DFT results

Compound  System  Functional  Remark  Base-10 logarithm of the per-site net rate in s⁻¹ at 150 °C, assuming no competing reactions  Base-10 logarithm of the per-site net rate in s⁻¹ at 250 °C, assuming no competing reactions  Base-10 logarithm of the per-site net rate in s⁻¹ at 350 °C, assuming no competing reactions
amorphous SiO2 with 4.1 OH per nm²  reaction O-H* + Ru(tmm)(CO)3 → O-Ru(CO)3(tmm·H)* (Ru(tmm)(CO)3 = tricarbonyl(trimethylenemethane)ruthenium) at a full inhibitor layer of benzoic acid (bound by PhCOOH + OH* → C7H5O2* + H2O; 3.4 per nm²), less one molecule per cell,, 1.45 nm² cell, gas at 10 Pa  transition-state theory on r²SCAN+rVV10  not checked against measurements; one patch of a glass that a learned potential made; the product can fall back, so it assumes a further step that takes 1 s; the slab has a lower form; with estimated vibrations  -21.4  -20.1  -19.2
bare Ru(0001) slab  reaction HfCl4 → HfCl3* + Cl* at a full inhibitor layer of butyltrihydroxysilane (bound by Si(nBu)(OH)3 → SiC4H11O3* + ½ H2; 5.1 per nm²), less one molecule per cell,, 1.57 nm² surface unit cell, gas-phase pressure of 10 Pa  transition-state theory on r²SCAN+rVV10  not checked against measurements; from a constrained structure, not a true saddle; the rate leaves out the wait in a deeper state, so may be far too fast; the reference layer relaxed to a lower form; the top may be a constrained point on the way into the layer; with estimated vibrations  -2.5  -2.1  -1.8
bare Cu(100) slab  reaction [C4H9S]* + Ru(EtCp)2 → EtCp* + [C4H9S]Ru(EtCp) (Ru(EtCp)2 = bis(ethylcyclopentadienyl)ruthenium) at a full inhibitor layer of butanethiol (bound by BuSH → C4H9S* + ½ H2; 5.9 per nm²), less one molecule per cell,, 1.01 nm² surface unit cell, gas-phase pressure of 10 Pa  transition-state theory on r²SCAN+rVV10  not checked against measurements; a higher saddle may lie on the way; an inhibitor lifts off the surface, over an unknown barrier; crowded by its periodic images; from a constrained structure, not a true saddle; includes a rearrangement of the surface; the reference layer relaxed to a lower form; the separated products may be too high; the top may be a constrained point on the way into the layer; with estimated vibrations  -34.0  -27.2  -22.8
a-HfO2 with an OH site density of 6.7 sites/nm²  reaction O-H* + LaCp3 → O-La(C5H5)2* + CpH (LaCp3 = tris(cyclopentadienyl)lanthanum) at a full inhibitor layer of butanethiol (bound by BuSH + OH* → C4H9S* + H2O; 3.3 per nm²), less one molecule per cell,, 1.19 nm² surface unit cell, gas-phase pressure of 10 Pa  transition-state theory on r²SCAN+rVV10  not checked against measurements; one patch of a glass that a learned potential made; with estimated vibrations  2.5  3.8  3.3